Formula, Space group, System, Functional, Remark, Substitutional energy [eV]
YRu2Zn2C, "P4/mmm, #123", "C-site Cl (ClC), sublattice concentration 1/4", vdW-DF3-opt1, doubtful: it includes the strain energy of another functional's geometry, 0.67
Sc3RhAl3Si2, "P-62m, #189", "Al-site Sn (SnAl), sublattice concentration 1/9", r2SCAN-L, doubtful: it includes the strain energy of another functional's geometry, 1.21
SrMg2Bi2, "P-1, #2", "Sr-site Ca (CaSr), sublattice concentration 1/5", PBEsol, -, 0.40
ditantalum silicide, "I4/mcm, #140", "Ta-site Ag (AgTa), sublattice concentration 1/16", PET-MAD-S 1.6 (machine-learned potential), -, 2.64
ScNi2B, P3212, "Ag substituting for Ni, 1 in 18", PBEsol, -, 1.59
SrSnTeO6, P312, "In substituting for Sn, 1 in 6", PBEsol, -, 2.52
RuMn3S6, R-3, "Zn substituting for Mn (site 1 of 2), 1 in 9", HSE06, not the ground state; doubtful: it includes the strain energy of another functional's geometry, 0.91
CsZn4P3, "P4/mmm, #123", "P-site Ge (GeP) (8-fold site), sublattice concentration 1/12", HSE06, doubtful: it includes the strain energy of another functional's geometry, 1.37
Ge5Si9C2, "Pm, #6", "Si-site Al (AlSi) (site 4 of 9), sublattice concentration 1/18", PET-OMAD-S (machine-learned potential), -, 0.85
Sc6SnSe5, C2/m, "In substituting for Sc (site 1 of 2), 1 in 24", PBEsol, -, 2.71
Ni2Ge, P63/mmc, "Au substituting for Ni (14-fold site), 1 in 24", PBEsol, -, 1.08
B2 VRu, Pm-3m, "In substituting for V, 1 in 16", r2SCAN+SOC, doubtful: it includes the strain energy of another functional's geometry, 0.17
NiAs-type magnesium telluride, "P63/mmc, #194", "Mg-site Re (ReMg), sublattice concentration 1/18", PBEsol, -, 4.51
HfZrSeTe3, "Cm, #8", "Te-site I (ITe) (site 2 of 3), sublattice concentration 1/18", rVV10, -, -0.57
Sr3TaAl2O9, "P-3m1, #164", "Al-site Ge (GeAl), sublattice concentration 1/6", MACE-MPA-0 (machine-learned potential), -, 1.57
CZTS, "I-4, #82", "Zn-site Be (BeZn), sublattice concentration 1/4", BEEF-vdW, doubtful, -0.23
Co2HfSi2, "I4/mmm, #139", "Si-site Rh (RhSi), sublattice concentration 1/10", PBEsol, -, 2.19
LaY2Ga6, "P-31m, #162", "Ga-site Sn (SnGa), sublattice concentration 1/18", r2SCAN, -, 0.36
Ca2RhAgN, "P4/mmm, #123", "Ca-site Sr (SrCa), sublattice concentration 1/12", r2SCAN, -, 0.27
Mg3YCu8, Cm, "Mn substituting for Cu (site 1 of 4), 1 in 24", HSE06, doubtful: it includes the strain energy of another functional's geometry, 0.56
BeZn7Te8, "Amm2, #38", "Zn-site Al (AlZn) (site 1 of 4), sublattice concentration 1/14", PBEsol, -, 1.27
Hf2RhAl3, "R-3m, #166", "Rh-site Fe (FeRh), sublattice concentration 1/4", WC, doubtful: it includes the strain energy of another functional's geometry, 1.50
MgYZn4, "P6/mmm, #191", "Mg-site Sn (SnMg), sublattice concentration 1/6", PBEsol, -, 0.16
tetracalcium trialuminate, "I-43m, #217", "Ca-site In (InCa), sublattice concentration 1/8", AM05, doubtful: it includes the strain energy of another functional's geometry, 4.74